Simulation summary

Compound; System; Method; Remark; Result
(101) surface of α-cristobalite SiO2 with a single-silanol density of 4.9 nm⁻²; etch step (*O)3Si(NH2) + H2O(g) → (*O)3Si(OH) + NH3(g) (H2O replacing NH2), periodic slab with a lateral area of 1.63 nm²; HSE06-D3(BJ)//r2SCAN+rVV10; r2SCAN+rVV10 missed its lab check on barriers; "activation barrier (from the adsorbed state) 1.54 eV; transition-state energy (relative to the separated reactants) 0.81 eV; reverse barrier (from the adsorbed products) 1.37 eV"
4H-SiC(000-1) with H on all other sites; reaction SiHCl3(g) → SiHCl2* + Cl* (dissociative adsorption) at two neighbouring top atoms (bare C and bare C), 0.98 nm² slab cell; RPBE//r2SCAN+rVV10; "r2SCAN+rVV10 missed its lab check on barriers; a spin crossing wasn't calculated; its electronic state is in doubt"; "activation barrier (from the adsorbed state) 0.86 eV; transition-state energy (relative to the separated reactants) 1.09 eV; reverse barrier 2.66 eV; overall barrier (largest rise from any state to a later one) 1.09 eV"
Si(111) whose top-layer Si atoms each carry one H; "etch step (*Si)SiF3 + H2O(g) → *SiH + SiF3(OH)(g) (H2O breaking the last Si-Si back bond; once the site has reacted with 2 HF), lateral cell area of 1.15 nm²"; r2SCAN+rVV10; "this method missed its lab check on barriers; a lower path may exist"; "activation barrier (from the adsorbed state) 1.56 eV; transition-state energy (relative to the separated reactants) 1.34 eV; reverse barrier (from the adsorbed products) 3.08 eV"
pristine amorphous InGaZnO4 surface; "etch step (*F)2(*O)2(*OH)GaF → the surface without it + GaF3(g) (GaF3 leaving; once the site has reacted with 3 HF), lateral cell area of 1.16 nm²"; ωB97M-V//r2SCAN+rVV10; "not checked against measurements; one patch of a glass that a learned potential made; other bonds change too; the products lie above the transition state; the saddle covers only part of the step; the saddle may be that of another motion"; "activation barrier 1.54 eV; overall barrier (largest rise from any state to a later one, desorption included) 3.68 eV"
pristine Cu(111); reaction pyrrole → NC4H4* + H* (by N-H scission), lateral cell area: 0.88 nm²; rev-vdW-DF2//r2SCAN+rVV10; r2SCAN+rVV10 missed its lab check on barriers; "activation barrier (from the adsorbed state) 1.24 eV; transition-state energy (relative to the separated reactants) 0.59 eV"
pristine W(110); reaction thiophene → C4H3S* + H* (by C-H scission), lateral cell area: 1.13 nm²; RPBE//r2SCAN+rVV10; r2SCAN+rVV10 missed its lab check on barriers; "activation barrier (from the adsorbed state) 0.89 eV; transition-state energy (relative to the separated reactants) -0.43 eV"
otherwise clean Si(001)-2×1, with its top three layers of Ge; reaction H* + H* → H2(g) (recombinative desorption) at neighbouring atoms of two dimers in one row (Ge-H and Ge-H), 2.36 nm² slab cell; RPBE//r2SCAN+rVV10; "r2SCAN+rVV10 missed its lab check on barriers; a state with two lone dangling bonds may have a lower, spin-polarized form"; "activation barrier 1.11 eV; reverse barrier (from the adsorbed products) 0.43 eV"
H-passivated AlN(0001) (2×2) surface with N adatoms; "reaction Ga(CH3)3(g) + H* → Ga(CH3)2* + CH4(g) (exchange with a surface group; the molecule's C atom bonds to the surface group's H atom, and the rest of the molecule stays on the surface) at a surface N adatom, 1.00 nm² slab cell"; HSE06-D3(BJ)//r2SCAN+rVV10; "not checked against measurements; a higher saddle may lie on the way"; "activation barrier (from the adsorbed state) 1.59 eV; transition-state energy (relative to the separated reactants) 0.39 eV; reverse barrier (from the adsorbed products) 1.72 eV"
Nb(110) + 7.3 F nm⁻² (terrace); etch step *NbOF2 + *F → NbOF3(g) (the Nb is an adatom, and takes F from the terrace), lateral cell area of 1.23 nm²; r2SCAN+rVV10; "not checked against measurements; a higher saddle may lie on the way"; "activation barrier 0.22 eV; reverse barrier (from the adsorbed products) 0.08 eV; overall barrier (largest rise from any state to a later one, desorption included) 3.33 eV"
amorphous Si3N4 slab bearing 4.3 NH2 and 4.3 NH per square nanometer of surface; etch step (*N)2(*NH)Si(NH2) + HF(g) → (*N)2SiF(NH2)···*NH2 (HF adding across the Si-N back bond (to *NH), with a neighbouring group of the surface as the proton's relay), at the Si that starts bonded to N at 1.71, N at 1.71, N at 1.81 and N at 1.85 Å, 1.16 nm² cell; HSE06-D3(BJ)//r2SCAN+rVV10; "r2SCAN+rVV10 missed its lab check on barriers; a higher saddle may lie on the way; its edge-sharing tetrahedra may be unusually reactive; one patch of a glass that a learned potential made; one site of one small amorphous model; the saddle covers only a later part of the step; the surface is metastable, as it has a lower form"; "activation barrier (from the start of the path) 1.67 eV; transition-state energy (relative to the separated reactants) 0.81 eV"
amorphous organosilicate dielectric (SiCOH) with a CH2 bridge fraction of 0.25 (model composition Si32C16O48H32); reaction Si-O + H2O → Si-OH + H-O of one molecule with one Si-O bond, at the bond with the lowest-energy activated complex found; PBE0-D3(BJ) on r2SCAN+rVV10 geometries; "barely checked against measurements; the glass is a bond-switching model; probably about 0.2 eV too low, to judge by coupled cluster on molecules"; activation barrier (from the molecule's lowest state beside the bond) 1.32 eV
pristine Pt(111); "reaction SiMe2(NMe2)2 → C6H17N2Si* + H* (by C-H scission; SiMe2(NMe2)2 = bis(dimethylamino)dimethylsilane), lateral cell area: 1.07 nm²"; rev-vdW-DF2//r2SCAN+rVV10; "r2SCAN+rVV10 missed its lab check on barriers; its electronic state is in doubt"; "activation barrier (from the adsorbed state) 0.65 eV; transition-state energy (relative to the separated reactants) -0.93 eV"
chlorinated α-Al2O3(0001), with 5.1 terminal Cl and 5.1 bridging OH per nm²; etch step *AlCl + *OH + HF(g) + HF(g) → *AlCl-F + HF(g) + H2O(g) (HF turning OH into H2O, with a second HF as the proton's relay), 1.37 nm² cell; r2SCAN+rVV10; not checked against measurements; "activation barrier (from the adsorbed state) 1.35 eV; transition-state energy (relative to the separated reactants) 0.33 eV"
bare (100) face of TiN; reaction pyridine → C5H4N* + H* (by C-H scission, on the surface's metal atoms), lateral cell area: 1.16 nm²; optB88-vdW//r2SCAN+rVV10; "r2SCAN+rVV10 missed its lab check on barriers; its electronic state is in doubt"; "activation barrier (from the adsorbed state) 1.15 eV; transition-state energy (relative to the separated reactants) 0.08 eV"
amorphous HfO2 with 6.7 OH per nm²; "reaction O-HfCl3* + H2O → O-HfCl2(OH)* + HCl (co-reactant's ligand exchange; following O-H* + HfCl4 → O-HfCl3* + HCl; the grafted Hf is bonded to one O and one OH of the surface), 1.19 nm² cell"; RPBE//r2SCAN+rVV10; "r2SCAN+rVV10 missed its lab check on barriers; one patch of a glass that a learned potential made; the barrier may be largely the molecule's release from another site"; "activation barrier (from the adsorbed state) 0.62 eV; transition-state energy (relative to the separated reactants) 0.28 eV; reverse barrier (from an intermediate) 0.23 eV; overall barrier (largest rise from any state to a later one, desorption included) 0.73 eV"
Re(0001) + 3.8 F nm⁻² (terrace); etch step *ReF3 + *F → ReF4(g) (the Re is an adatom, and takes F from the terrace), lateral cell area of 1.05 nm²; rev-vdW-DF2//r2SCAN+rVV10; "not checked against measurements; a structure isn't fully relaxed; the path was followed in a higher electronic state"; "activation barrier (from an intermediate) 0.65 eV; reverse barrier (from the adsorbed products) 0.38 eV"
fluorinated monoclinic ZrO2(-111), with 18.0 F per nm²; ligand transfer F* + SiCl4 → Cl* + SiFCl3, which hands Cl to a top Zr atom (originally bonded to 5 F and 3 O), 1.33 nm² cell; RPBE//r2SCAN+rVV10; "r2SCAN+rVV10 missed its lab check on barriers; a higher saddle may lie on the way; the starting site has a lower form; the surface is metastable, as it has a lower form; this method's largest rise lies between other states"; "activation barrier (from the adsorbed state) 1.97 eV; transition-state energy (relative to the separated reactants) 2.29 eV; reverse barrier (from the adsorbed products) 0.67 eV"
pristine Ru(0001); "reaction C6H18NSi2* + H2O → SiMe3(NHSiMe3) + OH* at a full inhibitor layer of hexamethyldisilazane (bound by SiMe3(NHSiMe3) → Si2C6H18N* + ½ H2; 1.9 per nm²), lateral cell area: 1.57 nm²"; rev-vdW-DF2//r2SCAN+rVV10; r2SCAN+rVV10 missed its lab check on layers' densities and losses; "activation barrier (from the adsorbed state) 0.88 eV; transition-state energy (relative to the separated reactants) 0.42 eV; largest barrier from a minimum on the path itself 1.12 eV; reaction energy (from the separated reactants to the adsorbed products) -0.13 eV; reaction energy (from the separated reactants to the separated products) 0.63 eV; desorption energy of the gaseous product 0.75 eV"